Simulation summary

NiRh18Zn10B8 (P4/mbm)
functional: r2SCAN
avg. Bader charge (Ni): 0.17 e
avg. Bader charge (Rh): -0.37 e
avg. Bader charge (Zn): 0.55 e
avg. Bader charge (B): 0.11 e

Sc₃Au₄Si₂ (C2/m)
functional: r2SCAN
avg. Bader charge (Sc): 1.66 e
avg. Bader charge (Au): -1.30 e
avg. Bader charge (Si): 0.10 e

VNi2Al3 (P4/mmm)
functional: r2SCAN
avg. Bader charge (V): 0.22 e
avg. Bader charge (Ni): -2.02 e
avg. Bader charge (Al): 1.28 e

LaScGaAl (F-43m)
functional: r2SCAN
avg. Bader charge (La): 1.04 e
avg. Bader charge (Sc): 1.37 e
avg. Bader charge (Ga): -1.24 e
avg. Bader charge (Al): -1.18 e

BiGaIr2S6 (P21/m)
functional: r2SCAN
avg. Bader charge (Bi): 1.31 e
avg. Bader charge (Ga): 1.26 e
avg. Bader charge (Ir): 0.60 e
avg. Bader charge (S): -0.63 e

C₁₀H₂₀MoN₂O₂ (P1̄)
functional: r2SCAN+rVV10
avg. Bader charge (N): -1.30 e
avg. Bader charge (H): 0.02 e
avg. Bader charge (Mo): 1.37 e
avg. Bader charge (C): 0.34 e
avg. Bader charge (O): -1.25 e

PbV₂Cl₆ (P3̄1m)
functional: r2SCAN+U+rVV10
avg. Bader charge (Pb): 1.37 e
avg. Bader charge (V): 1.46 e
avg. Bader charge (Cl): -0.72 e

NaCo₅S₈ (C2/m)
functional: r2SCAN
avg. Bader charge (Na): 0.88 e
avg. Bader charge (Co): 0.80 e
avg. Bader charge (S): -0.61 e

Y₃Pt₃In₂Sn (Amm2)
functional: r2SCAN
avg. Bader charge (Y): 1.75 e
avg. Bader charge (Pt): -1.80 e
avg. Bader charge (In): 0.08 e
avg. Bader charge (Sn): 0.01 e

SiI3 (R-3)
functional: r2SCAN+rVV10
avg. Bader charge (Si): 1.50 e
avg. Bader charge (I): -0.50 e

pyrite-type zinc disulfide
functional: r2SCAN
avg. Bader charge (Zn): 1.02 e
avg. Bader charge (S): -0.51 e

Sr₃LaMn₄O₁₀ (Pm)
functional: r2SCAN+U
avg. Bader charge (Sr): 1.60 e
avg. Bader charge (La): 2.13 e
avg. Bader charge (Mn): 1.64 e
avg. Bader charge (O): -1.35 e